According to r2SCAN-D4/SMD//B3LYP-D4 with no outer waters, the aqueous-phase displacement of H2O from the [Ni(H2O)6]²⁺ ion by I⁻ to form [NiI(H2O)5]⁺ (remark: the same calculation in ωB97M-V/SMD missed its lab check; the method's mean absolute error on like measurements is 8.8 log units) has a log K for binding at 25 °C of 4.5.
At the ωB97M-V/SMD//B3LYP-D4 with no outer waters level, the ligand substitution [Ga(H2O)6]³⁺ + C6H4NO2⁻ → [Ga(C6H4NO2)(H2O)4]²⁺ + 2 H2O in water (ligand, in any protonation state: picolinate) (remark: this method missed its lab check; the method's mean absolute error on like measurements is 8.1 log units) shows a log K for binding at 25 °C of 19.4 and a ΔrG° at 25 °C of -110.6 kJ/mol.
According to r2SCAN-D4/SMD//B3LYP-D4 with 12 explicit outer waters, the aqueous equilibrium [Cd(H2O)7]²⁺ + C2H4O7P2⁴⁻ ⇌ [Cd(C2H4O7P2)(H2O)4]²⁻ + 3 H2O (ligand, in any protonation state: 1-hydroxyethane-1,1-diphosphonate) (remark: the same calculation in ωB97M-V/SMD missed its lab check; the method's mean absolute error on like measurements is 1.9 log units) has a log K for binding at 25 °C of 13.3.
According to ωB97M-V/SMD//B3LYP-D4 with no outer waters, the reaction of [Ga(H2O)6]³⁺ with NO2⁻ in water to give [Ga(NO2)(H2O)5]²⁺ and H2O (ligand, in any protonation state: nitrite) (remark: this method missed its lab check; the method's mean absolute error on like measurements is 8.1 log units) has a log K for binding at 25 °C of 7.3 and a ΔrG° at 25 °C of -41.6 kJ/mol.